formula, symmetry, system, functional, formation energy [eV]
Ca3IrSn3, P-1, "neutral Ca interstitial, 28-atom cell, from the pure elements", DFT (r2SCAN), 1.20